| Formula | Space group | System | Theory | Remark | Result | measured |
|---|---|---|---|---|---|---|
| VNbS₄ | Cmmm | - | DFT (PBE) | - | density of states within about 0.2 eV of the Fermi level 0.648 states/eV per atom | - |
| InGaSSe | R3m | sheet, 2 layers | PBE+D3(BJ) | - | calculated smallest direct gap 1.314 eV | - |
| SrTiGeO₅ | P2₁/c | neutral Sr vacancy (V_Sr), 32-atom supercell | RPBE | doubtful | net spin moment of the cell 2 μB | - |
| ScIn₃Te₄ | - | (100) thin film, thickness ~8 Å, S replacing the outermost Te atoms | DFT-LDA | - | mean distance to the nearest neighbour 2.741 Å; height between the outermost atoms 6.521 Å; distance from a replaced site to the nearest atom of the rest of the film 2.409 Å | - |
| GaNbO₄ | C2/m | - | HSE06@PBE | - | calculated smallest direct gap 5.851 eV | - |
| cubic AlP | - | - | SevenNet-l3i5 (machine-learned potential) | - | bulk modulus 86 GPa | bulk modulus = 95 GPa |
| Ti₂GeO₆ | C222 | - | SevenNet-l3i5+D3(BJ) (machine-learned potential) | doubtful: the cell and its end members may not have kept one structure | energy of mixing from TiO2 and GeO2 in the P6222 structure -23.49 meV/atom | - |
| L12 Ni₃Mn (111) surface | Pm3̄m | 8.1 Å slab | PET-OMat-S (machine-learned potential) | - | surface energy 2.1 J/m2 | - |